Simulation summary

Calculations on a surface Mo atom (bonded to 10 Mo, and to O of the adsorbate; 0.1 Å above the adsorbate-free surface's top heavy atom; one of 2 alike) beside intact adsorbed tBuOH on bare Mo(110) (coverage 0.89 per nm²) with r²SCAN on r²SCAN+rVV10 geometries yield an initial-state Bader charge of Mo (no core hole) of 0.10 e and a Bader charge on Mo in the core-hole state, including the charge of the hole of -0.32 e.